Calculated properties

Compound; Space group; Functional; Theoretical band gap [eV]
I2O5; P21/c; evGW0; 4.6
trigonal Mg2SrSb2; P-3m1; HSE06 hybrid DFT; 1.5